First-principles data

When SiH4 adsorbed on bare Si(100) slab with buckled Si–Si dimers in p(2×2) periodicity (1.18 nm² supercell, gas pressure 10 Pa) is calculated with transition-state theory on r2SCAN+rVV10, the base-10 logarithm of the equilibrium fractional coverage of the intact adsorbate at 250 °C, without reactions is -6.9.
We ran HISS on Os on Al's site in alpha-Al2O3 (R-3c) (net spin 1 μB at charge -4 and 2 μB at charge -5, in a metastable form at charge -4) (remark: one charge is never the lowest (negative U); the same atoms are lower as another defect; an unsure charge correction) and found that its mass-weighted structural difference ΔQ = (Σ mi ΔR_i²)^½ between charge states -4 and -5 is 4.33 amu^½ Å and its maximum atomic displacement between charge states -4 and -5 is 0.27 angstrom.